compound	symmetry	system	functional	bulk modulus [GPa]	lab value
ordered InGa0.5Al0.5S3	No. 187	-	DFT-PBE	74	-
Fe2CoPt2Ru3	No. 25	-	PET-OMat-S (machine-learned potential)	149	-
Hg2BeTe3	No. 44	-	PET-OMat-S (machine-learned potential)	39	-
Pd2AgBi	No. 225	-	DFT-PBE	106	-
CdSe	No. 194	-	PBE+D3(BJ)	53	CdSe (P63mc): bulk modulus 53 GPa
ScAlO3	No. 221	-	rigid-ion Morse (force field)	186	ScAlO3 (orthorhombic perovskite, Pnma): bulk modulus 218 GPa (298 K)
ordered Ge0.25Si0.75O2	No. 10	-	DFT-r2SCAN	296	-
In3N2As	No. 156	-	SevenNet-l3i5 (machine-learned potential)	89	-
half-Heusler LiZnP	-	fixed LiZnAs cell	MACE-MPA-0 (machine-learned potential)	38	-
PtPd3Ge4	No. 6	-	PET-OMat-S (machine-learned potential)	126	-
YTiCoNi	No. 26	-	SevenNet-0 (machine-learned potential)	109	-
LiErTa	No. 194	-	PET-OMat-S (machine-learned potential)	66	-